Calculated properties

At the r²SCAN+rVV10 level, one Ne atom in SiO₂ (amorphous, ordinary density, from bond switching) (at one cell's bottleneck, in a ring of 7 Si and 7 O atoms, centred 2.41 Å from the nearest atom of the undisturbed glass, closest contact Ne to O 2.49 Å) (remark: this method missed its lab check on average over such films; the glass is a bond-switching model) shows an activation energy for permeation, from the gas phase to the top of the easiest path through the glass of 0.10 eV, an Ea for diffusion (highest transition state on the easiest route through the glass vs. the most stable site) of 0.27 eV and a zero-point energy correction to the permeation barrier of 0.02 eV.